| Crystal | Space group | System | Functional | Frequency below which heat is carried in 100 nm grains (50%) [cm-1] | Frequency below which heat is carried in 100 nm grains (90%) [cm-1] |
|---|---|---|---|---|---|
| orthorhombic BiIO₂Sr | #63 | T = 600 K | DFT-r2SCAN | 53 | 356 |
| trigonal BiO₆SbSn | #163 | T = 600 K | DFT-r2SCAN | 74 | 432 |
| UO2(OH)2 | Cmce | at 300 K | r²SCAN+rVV10 | 60 | 210 |
| trigonal O₆Pd₂Zr | #162 | T = 300 K | DFT-r2SCAN | 122 | 268 |
| tetragonal As₄BeMgSn₂ | #82 | T = 600 K | r²SCAN+rVV10 | 54 | 118 |
| scheelite-type F₄SrZn | - | T = 300 K | DFT-r2SCAN | 58 | 186 |
| tetragonal F₆Li₂Pt | #136 | T = 300 K | DFT-r2SCAN | 64 | 217 |
| orthorhombic Ba₃CoO₉Ru₂ | #63 | T = 600 K | r²SCAN+U | 63 | 317 |
| orthorhombic B₂CaS₄ | #66 | T = 600 K | DFT-r2SCAN | 140 | 297 |
| monoclinic AgGeO₆Te | #15 | T = 300 K | DFT-r2SCAN | 82 | 246 |
| marcasite-type FeSe₂ | #58 | T = 600 K | DFT-r2SCAN | 132 | 209 |
| tetragonal ClNdO | #129 | T = 600 K | DFT-r2SCAN | 97 | 418 |
| monoclinic NaO₆PuSr₂ | #14 | T = 600 K | DFT-r2SCAN | 51 | 483 |
| Mg2CdO3 | Cc | at 600 K | DFT-r2SCAN | 70 | 287 |
| monoclinic BaMgO₇Si₂Sr | #4 | T = 300 K | DFT-r2SCAN | 60 | 383 |
| cubic O₇Sn₂Yb₂ | #227 | T = 600 K | DFT-r2SCAN | 55 | 333 |
| monoclinic KHC₃O₂ | #14 | T = 300 K | DFT-r2SCAN | 47 | 108 |
| cubic Cs₃N₁₁P₆ | #213 | T = 600 K | DFT-r2SCAN | 175 | 751 |
| orthorhombic Cu₂NiO₃ | #59 | T = 600 K | r²SCAN+U | 104 | 263 |
| monoclinic Hf₂Te | #12 | T = 300 K | DFT-r2SCAN | 49 | 113 |
| hexagonal Al₂H₃O₉P₃ | #176 | T = 600 K | DFT-r2SCAN | 72 | 248 |
| trigonal AgIrO₆Pt | #163 | T = 300 K | DFT-r2SCAN | 72 | 157 |
| monoclinic InNbO₄ | #12 | T = 600 K | DFT-r2SCAN | 87 | 501 |
| monoclinic Ca₄N₄Si | #14 | T = 600 K | DFT-r2SCAN | 72 | 263 |